Calculations on a P_O center (4-fold site) in Ba2NdNbO6 in No. 12 (16.7% P-doped) with PBEsol (remark: doubtful) yield a net spin magnetisation per cell of 2.106 Bohr magnetons and a maximum spin magnetic moment on a single atom of 2.663 Bohr magnetons.
With PBE0@PBE, we obtain for the AlN (10-10) surface (t_film = 10.8 Å) an E_vac − E_VBM of 6.9 eV. Experimentally, AlN (P63mc) has an ionisation energy of 9.5 eV (air-exposed epitaxial film, unchanged after sputter and anneal, synchrotron ARUPS).